Calculated properties

SiH2(NHtBu)2 adsorbed on Mo(110), with half a layer of O in threefold hollows (2×1), coverage 0.55 per nm², intact
functional: rev-vdW-DF2
remark: at best metastable, as a reacted form is lower in r2SCAN+rVV10
shortest bond from adsorbate H to surface Mo: 1.94 Å